| Formula | System | Theory | Remark | Highest defect-mode frequency in the harmonic, fixed-host approximation [1/cm] | Bader effective charge of that F [e] |
|---|---|---|---|---|---|
| interstitial F in loosely packed, low-density amorphous InGaZnO4 (4.75 g/cm³) | charge -1, as a fluoride ion, with F bonded to In at 2.14 Å, In at 2.22 Å, Ga at 2.34 Å | DFT-r2SCAN | a learned potential made the glass | 403 | -0.81 |